First-principles data

HSE06+SOC run on As for Si in plane 2 (site 3, with 1 Ti, 2 Ge and 2 Si as neighbours) at a contact of amorphous Ti0.62(Si,Ge)0.38 on Si0.5Ge0.5, sample 2 finished: E_seg relative to the bulk = -0.99 eV, change in n-type Schottky barrier height = -0.099 eV
r²SCAN (VASP, relaxed) run on B substituting for Si in the amorphous Ti₀.₅₀(Si,Ge)0.50 contact film on Si₀.₅Ge₀.₅ (site 4 with 3 Ti, 1 Ge and 2 Si neighbors, wide sample 9) finished: E_seg relative to the bulk = -0.22 eV, change in n-type Schottky barrier height = 0.057 eV, dopant-induced volume change ΔV = -6.55 Å3
HSE06+SOC run on substitutional Sn on Si site 3 of plane 4, with 4 Si nearest neighbors, in sample 4 of an amorphous Ni₀.₅₀Si₀.₅₀ contact to Si finished: E_seg relative to the bulk = 0.02 eV, change in n-type Schottky barrier height = -0.032 eV
r²SCAN (VASP, relaxed, k points: 4) run on P_Si defect coordinated to 4 Ti and 2 Si at site 3 in plane 1 of Si/a-Ti₀.₅₀Si₀.₅₀ junction sample 7 finished: E_seg relative to the bulk = -1.31 eV, change in n-type Schottky barrier height = -0.04 eV, dopant-induced volume change ΔV = -2.06 Å3
HSE06+SOC run on substitutional As on Si site 4 of plane 3, with 4 Si nearest neighbors, in sample 26 of an amorphous Ti₀.₅₀Si₀.₅₀ contact to Si finished: E_seg relative to the bulk = -0.41 eV, change in n-type Schottky barrier height = -0.250 eV
r²SCAN (VASP, unrelaxed, k points: 2) run on substitutional P on Ge site 1 of plane 3, with 4 Ge nearest neighbors, in sample 2 of an amorphous Ti₀.₅₀Ge₀.₅₀ contact to Ge finished: E_seg relative to the bulk = -0.43 eV, change in n-type Schottky barrier height = -0.505 eV
HSE06+SOC run on substitutional Sb on Si site 1 of plane 3, with 4 Si nearest neighbors, in sample 7 of an amorphous Ti₀.₅₀Si₀.₅₀ contact to Si finished: E_seg relative to the bulk = 0 eV, change in n-type Schottky barrier height = -0.465 eV
r²SCAN (our DFT code, on VASP's structure, k points: 4) run on substitutional Ga on Si site 1 of plane 3, with 4 Si nearest neighbors, in sample 2 of an amorphous Ti₀.₅₀Si₀.₅₀ contact to Si finished: E_seg relative to the bulk = -1.06 eV, change in n-type Schottky barrier height = 0.250 eV
HSE06+SOC run on amorphous Ti₀.₆₂(Si,Ge)0.38 contact on Si₀.₅Ge₀.₅ (sample 4) with Se next to 4 Ti, 2 Ge and 1 Si atoms at void site 1 of the film finished: E_seg relative to the bulk = -1.96 eV, change in n-type Schottky barrier height = 0.061 eV
r²SCAN (VASP, relaxed, force limit: 0.02, k points: 4) run on S in a void on the film side of the a-Ti₀.₅₀Si₀.₅₀/Si interface (sample 1, site 2, coordinated by 1 Ti and 4 Si) finished: E_seg relative to the bulk = -2.50 eV, change in n-type Schottky barrier height = 0.024 eV, dopant-induced volume change ΔV = 10.5 Å3
r²SCAN (our DFT code, on VASP's structure) run on substitutional Ga on Si site 1 (2 Ge and 2 Si neighbours) in plane 2 of the a-Ti₀.₅₀(Si,Ge)0.50/Si₀.₅Ge₀.₅ contact (wide sample 7) finished: E_seg relative to the bulk = -0.61 eV, change in n-type Schottky barrier height = 0.138 eV
r²SCAN (our DFT code, on VASP's structure, spin orbit: False) run on Si₀.₅Ge₀.₅/amorphous Ti₀.₃₃(Si,Ge)0.67 interface (sample 4) with In in place of Si at site 1 of layer 3 (neighboring atoms: 3 Ge and 1 Si) finished: E_seg relative to the bulk = -0.41 eV, change in n-type Schottky barrier height = 0.361 eV
r²SCAN (VASP, relaxed) run on Se in a void of the film (site 3, with 2 Hf and 5 Si as neighbours) at a contact of amorphous Hf0.50Si0.50 on Si, sample 4 finished: E_seg relative to the bulk = -0.38 eV, change in n-type Schottky barrier height = -0.043 eV, dopant-induced volume change ΔV = 13.5 Å3
HSE06+SOC run on substitutional B on Si site 2 of plane 4, with 4 Si nearest neighbors, in sample 10 of an amorphous Ti₀.₅₀Si₀.₅₀ contact to Si finished: E_seg relative to the bulk = -0.6 eV, change in n-type Schottky barrier height = 0.930 eV
r²SCAN (VASP, relaxed, k points: 4) run on Si₀.₅Ge₀.₅/amorphous Ti₀.₃₃(Si,Ge)0.67 interface (sample 4) with S in place of Si at site 1 of layer 4 (neighboring atoms: 1 Ge and 3 Si) finished: E_seg relative to the bulk = -0.44 eV, change in n-type Schottky barrier height = -0.385 eV, dopant-induced volume change ΔV = 3.65 Å3
r²SCAN (VASP, relaxed, k points: 4) run on amorphous Ti₀.₆₂(Si,Ge)0.38 contact on Si₀.₅Ge₀.₅ (sample 4) with P next to 4 Ti, 2 Ge and 1 Si atoms at void site 1 of the film finished: E_seg relative to the bulk = -1.19 eV, change in n-type Schottky barrier height = 0.058 eV, dopant-induced volume change ΔV = 6.56 Å3